{"formula": "Ti3NbZn8", "sg": "P3m1", "xc": "optPBE-vdW", "magnetic moment [μB per atom]": 0.27}
{"formula": "Sc4Mn4PbSi3", "sg": "I4mm", "case": "spins alternating (101) planes", "xc": "DFT-HSE06", "density of states within about 0.4 eV of the Fermi energy [states/eV per atom]": 0.577, "largest local magnetic moment (spin contribution) [Bohr magnetons]": 4.165, "total energy relative to the ferromagnetically initialized calculation [meV per Mn atom]": 158.0}
{"formula": "TaCrW2C3", "sg": "R3m", "case": "pressure: 12 GPa", "xc": "MGGAC", "density of states within about 0.2 eV of the Fermi energy [states/eV per atom]": 0.490}
{"formula": "NaCu3Se2", "sg": "R-3m", "xc": "DFT-r2SCAN", "theoretical density [g/cm3]": 5.776, "mean nearest-neighbor separation [Å]": 2.576, "cell length a [Å]": 4.066, "c-axis lattice parameter [Å]": 22.38, "mean Se-site bond distance (CN = 4) [Å]": 2.549}
{"formula": "C16H10ZnN4O2", "sg": "P-1", "xc": "PBE0", "theoretical Eg^dir [eV]": 4.227}
{"formula": "In3As2Sb", "sg": "P31m", "xc": "DFT-r2SCAN", "volume per atom [Å3/atom]": 30.7}
{"formula": "lanthanum arsenate (LaAsO4)", "sg": "I4_1/amd", "case": "fixed LaVO4 cell", "xc": "DFT-HSE06", "theoretical Eg^dir [eV]": 6.090, "isotropic shear modulus μ (Hill approximation) [GPa]": 38.64, "Young's modulus (Voigt–Reuss–Hill average) [GPa]": 103.3, "c11 [GPa]": 177.4, "c12 [GPa]": 26.16, "c13 [GPa]": 78.50}
{"formula": "CsRbIrCl4Br2", "sg": "I-4m2", "xc": "DFT-PBEsol", "density of states within about 0.2 eV of the Fermi energy [states/eV per atom]": 0.784, "spin polarization around the Fermi energy [%]": -64.30, "isotropic shear modulus μ (Hill approximation) [GPa]": 6.29, "Young's modulus (Voigt–Reuss–Hill average) [GPa]": 16.19, "c11 [GPa]": 22.98, "c12 [GPa]": 6.75}
{"formula": "LiSe8", "sg": "Cm", "xc": "MACE-MPA-0 (machine-learned potential)", "remark": "doubtful: it relaxed to a cell whose proportions differ from the given one's by over 8%; without LO-TO splitting", "maximum zone-center phonon frequency (no LO-TO splitting) [cm-1]": 315}
{"formula": "Ti2IrPtNi2Tl2", "sg": "P-4m2", "xc": "PBEsol+DMFT", "maximum long-time d-shell magnetic moment in the paramagnetic phase [Bohr magnetons]": 0.193, "max. d-shell μ_inst [Bohr magnetons]": 1.576, "quasi-particle mass in units of the bare band mass": 1.333}
{"formula": "CdPb2Sn3Te5Se", "sg": "Cm", "xc": "PET-MAD-S 1.6 (machine-learned potential)", "bulk elastic modulus [GPa]": 28}
{"formula": "Ba2PtCuSb2", "sg": "P-6m2", "xc": "DFT-PBEsol", "remark": "without LO-TO splitting", "maximum zone-center phonon frequency (no LO-TO splitting) [cm-1]": 189}